compound & space group & system & functional & result & expt. \\
\hline
MoDy₆O₁₂ & R-3, rhombohedral & - & HSE06 & crystallographic density D_x 8.24 g/cm^3; energy above the lowest-energy combination of other phases 6 meV/atom & - \\
AlAcO₃ & Pm-3m, cubic & - & rev-vdW-DF2 & crystallographic density D_x 8.68 g/cm^3; energy above the lowest-energy combination of other phases -128 meV/atom & - \\
1T-PdTe₂ & - & - & r²SCAN+rVV10 & crystallographic density D_x 8.18 g/cm^3; energy above the lowest-energy combination of other phases -52 meV/atom; energy of cohesion 3.50 eV/atom; D(E_F) 0.47 per eV per atom & density = 8.29 g/cm³ (CdI2 type, polycrystal) \\
CoSb3 & Im-3 & no spin & r²SCAN+rVV10 & crystallographic density D_x 7.68 g/cm^3; energy of cohesion 3.50 eV/atom & CoSb3 (skutterudite, Im-3): density = 7.64 g/cm³ \\
AuBaLi₂ & R3m, rhombohedral & - & r²SCAN+rVV10 & crystallographic density D_x 5.41 g/cm^3; energy above the lowest-energy combination of other phases 21 meV/atom; energy of cohesion 2.69 eV/atom; D(E_F) 0.44 per eV per atom & - \\
Al₆HfLi & Fm-3m, cubic & - & r2SCAN & crystallographic density D_x 4.39 g/cm^3; energy above the lowest-energy combination of other phases 19 meV/atom; energy of cohesion 3.94 eV/atom; D(E_F) 0.26 per eV per atom & - \\
Nb₃CuO₈ & P2₁/c, monoclinic & - & r2SCAN & crystallographic density D_x 5.63 g/cm^3; energy above the lowest-energy combination of other phases 18 meV/atom; energy of cohesion 6.40 eV/atom & - \\
Zr3GeN & Cmcm & - & r2SCAN & crystallographic density D_x 7.09 g/cm^3; energy above the lowest-energy combination of other phases -38 meV/atom; energy of cohesion 6.45 eV/atom; D(E_F) 0.44 per eV per atom & - \\
In₄CdNi & I4/mcm, tetragonal & - & r2SCAN & crystallographic density D_x 8.16 g/cm^3; energy of cohesion 2.61 eV/atom; D(E_F) 0.40 per eV per atom & - \\
Bi₂ZnY₆ & P-62m, hexagonal & - & r2SCAN & crystallographic density D_x 6.48 g/cm^3; energy above the lowest-energy combination of other phases -13 meV/atom; energy of cohesion 4.04 eV/atom; D(E_F) 0.38 per eV per atom & - \\
Pt8Ag & P-31m & - & r2SCAN & crystallographic density D_x 19.94 g/cm^3; energy above the lowest-energy combination of other phases 36 meV/atom; energy of cohesion 5.35 eV/atom; D(E_F) 1.44 per eV per atom & - \\
BiBa₃P & P2₁/c, monoclinic & - & r²SCAN+rVV10 & crystallographic density D_x 5.37 g/cm^3; energy above the lowest-energy combination of other phases 35 meV/atom; energy of cohesion 3.74 eV/atom & - \\